{"compound": "amorphous oxide of In and Zn in the atomic ratio 2:1", "system": "In atom (bonded to 5 O; 3.99 Å from the defect) at an O vacancy with one H 3.8 Å away (charge -1; as H on metal; the missing O was bonded to 3 In and 1 Zn; the metals nearest to the vacant site are Zn at 1.8 Å, In at 1.8 Å, In at 2.2 Å, Zn at 2.9 Å and In at 3.2 Å)", "method": "LAK on r²SCAN geometries", "remark": "such values missed their lab check, which had only other elements; a learned potential made the glass; it may ionize in a larger cell; metals trap two of the electrons, and in HSE06 such forms are almost never as stable as charge +1", "C_Q (e²qQ/h) of ¹¹⁵In [MHz]": -147}
{"compound": "amorphous oxide of In and Ga in the atomic ratio 2:1", "system": "In atom (bonded to 5 O and 1 H; to 6 O without the defect; 2.23 Å from the defect) at an O vacancy holding one H (charge -1; as H on metal; the missing O was bonded to 4 In; nearest metals In at 2.0 Å, In at 2.2 Å, In at 2.4 Å, In at 2.6 Å and Ga at 3.4 Å)", "method": "HSE06 on r²SCAN geometries", "remark": "such values missed their lab check, which had only other elements; a learned potential made the glass; it may ionize in a larger cell; metals trap two of the electrons, and in HSE06 such forms are almost never as stable as charge +1; includes a lasting rearrangement of the glass", "C_Q (e²qQ/h) of ¹¹⁵In [MHz]": -346}
{"compound": "amorphous oxide of In and Ga in the atomic ratio 3:1", "system": "In atom (with a share of the trapped electrons; neighbours O at 2.11, 2.11, 2.26 and 2.42 Å; nearest metal Ga at 2.74 Å; 1.66 Å from the defect) at an O vacancy with one H 3.6 Å away (charge -1; as H on metal; the missing O was bonded to 3 In and 1 Ga; the metals nearest to the vacant site are Ga at 1.3 Å, In at 1.7 Å, In at 2.6 Å, In at 2.6 Å and In at 3.7 Å)", "method": "LAK on r²SCAN geometries", "remark": "such values missed their lab check, which had only other elements; a learned potential made the glass; metals trap two of the electrons, and in HSE06 such forms are almost never as stable as charge +1", "C_Q (e²qQ/h) of ¹¹⁵In [MHz]": -296, "EFG asymmetry parameter η": 0.61}
{"compound": "amorphous oxide of In and Ga in the atomic ratio 1:2", "system": "In atom (bonded to 7 O; 3.53 Å from the defect) at an O vacancy (charge 0; the missing O was bonded to 2 Ga; nearest metals Ga at 1.6 Å, Ga at 1.7 Å, Ga at 2.6 Å, In at 3.3 Å and In at 3.5 Å)", "method": "r2SCAN", "remark": "such values missed their lab check, which had only other elements; a learned potential made the glass", "C_Q (e²qQ/h) of ¹¹⁵In [MHz]": -89, "EFG asymmetry parameter η": 0.31}
{"compound": "low-density non-crystalline InGaZnO4 (mass density 5.53 g/cm³)", "system": "In atom (bonded to 5 O; 2.53 Å from the defect) at interstitial H (charge +1; as a hydroxyl; nearest metals In at 2.5 Å, In at 2.6 Å, Ga at 2.9 Å, In at 3.2 Å and In at 3.5 Å)", "method": "HSE06 on r²SCAN geometries", "remark": "such values missed their lab check, which had only other elements; a learned potential made the glass", "C_Q (e²qQ/h) of ¹¹⁵In [MHz]": 350}
{"compound": "amorphous indium gallium zinc oxide with an atomic ratio of In:Ga:Zn = 2:3:1", "system": "In atom (bonded to 5 O; 3.16 Å from the defect) at an O vacancy holding one H (charge +1; as H on metal; the missing O was bonded to 1 In, 1 Ga and 1 Zn; nearest metals In at 1.7 Å, Zn at 2.1 Å, Ga at 2.4 Å, In at 3.2 Å and In at 3.4 Å)", "method": "LAK on r²SCAN geometries", "remark": "such values missed their lab check, which had only other elements; a learned potential made the glass; includes a lasting rearrangement of the glass; the sign means little, as η is near 1", "C_Q (e²qQ/h) of ¹¹⁵In [MHz]": -139}
{"compound": "amorphous indium gallium zinc oxide with an atomic ratio of In:Ga:Zn = 3:1:1", "system": "In atom (bonded to 6 O at 2.08 to 2.65 Å), pristine structure from quench run 6", "method": "LAK on r²SCAN geometries", "remark": "such values missed their lab check, which had only other elements; a learned potential made the glass", "C_Q (e²qQ/h) of ¹¹⁵In [MHz]": -251}
{"compound": "amorphous indium gallium zinc oxide with an atomic ratio of In:Ga:Zn = 4:1:1", "system": "In atom (bonded to 6 O at 2.09 to 2.40 Å), pristine structure from quench run 6", "method": "LAK on r²SCAN geometries", "remark": "such values missed their lab check, which had only other elements; a learned potential made the glass", "C_Q (e²qQ/h) of ¹¹⁵In [MHz]": 189}
{"compound": "amorphous indium gallium zinc oxide with an atomic ratio of In:Ga:Zn = 2:1:2", "system": "In atom (neighbours O at 2.17, 2.18, 2.18, 2.22, 2.22 and 2.43 Å; nearest metal In at 3.09 Å; 3.34 Å from the defect) at interstitial H (charge +1; as a hydroxyl; nearest metals Ga at 2.4 Å, Zn at 2.4 Å, Ga at 2.9 Å, Zn at 3.0 Å and In at 3.3 Å)", "method": "HSE06 on r²SCAN geometries", "remark": "such values missed their lab check, which had only other elements; a learned potential made the glass; the sign means little, as η is near 1", "C_Q (e²qQ/h) of ¹¹⁵In [MHz]": 160, "EFG asymmetry parameter η": 0.97}
{"compound": "amorphous In-Ga-Zn oxide (In:Ga:Zn = 5:1:3)", "system": "In atom (bonded to 6 O at 2.11 to 2.27 Å), defect-free, quenched sample 6", "method": "r²SCAN with semicore states", "remark": "such values missed their lab check, which had only other elements; a learned potential made the glass", "C_Q (e²qQ/h) of ¹¹⁵In [MHz]": -178}
{"compound": "amorphous indium gallium zinc oxide with an atomic ratio of In:Ga:Zn = 2:1:3", "system": "In atom (bonded to 5 O at 2.07 to 2.24 Å), pristine structure from quench run 4", "method": "LAK on r²SCAN geometries", "remark": "such values missed their lab check, which had only other elements; a learned potential made the glass", "C_Q (e²qQ/h) of ¹¹⁵In [MHz]": 241}
{"compound": "amorphous In-Ga-Zn oxide (In:Ga:Zn = 3:2:1)", "system": "In atom (bonded to 6 O; 2.09 Å from the defect) at an O vacancy (charge +2; the missing O was bonded to 1 In and 2 Ga; nearest metals Ga at 1.9 Å, Ga at 2.1 Å, In at 2.1 Å, In at 3.3 Å and Ga at 3.5 Å)", "method": "LAK on r²SCAN geometries", "remark": "such values missed their lab check, which had only other elements; a learned potential made the glass; includes a lasting rearrangement of the glass", "C_Q (e²qQ/h) of ¹¹⁵In [MHz]": 205}